Calculated properties

Crystal  Symmetry  Case  Theory  Remark  N↑ − N↓ in the atom's Voronoi cell [electrons]
zinc-blende carborundum  -  B_C center, 3C polytype, charge +1, spin 1, about C3v symmetry, nucleus: C with 4 Si at 1.86 to 1.89 Å, 3.17 Å from the atom with the most spin, mean of 3 alike  r2SCAN on HSE06 geometries  the ground state is unsure  0.029
diamond cubic Si  Fd-3m  interstitial Fe next to interstitial H, charge +1, spin 1, about Cs symmetry, nucleus: Si with 1 H at 1.72 Å, 1 Fe at 2.30 Å and 4 Si at 2.35 to 2.55 Å, 2.3 Å from the atom with the most spin  DD-PBE0 on HSE06 geometries  -  -0.004
baddeleyite-type hafnium dioxide  -  Sn_Hf–Vac_O center, charge +1, spin 1/2, on the O site with 3 Hf at a mean 2.08 Å, about C1 symmetry, nucleus: Sn with 6 O at 2.07 to 2.33 Å, part of the defect and with the most spin  r2SCAN on HSE06 geometries  this charge is never the stable one  0.397